Task: estimate the vdW-DF result for SrLaPdIn in F-43m.
Answer: cell volume per atom 30.1 Å³ per atom

Task: estimate the r2SCAN result for CaYAgSe3 in Cmcm.
Answer: cell volume per atom 24.6 Å³ per atom